Computed values

Calculations on Hg4ZnSe4Te (Imm2) with Stillinger-Weber (force field) yield a volume per atom of 28 A^3/atom.
With DFT (PBEsol), we obtain for tetragonal SrLaGaO4 (I4mm) a volume per atom of 13 A^3/atom.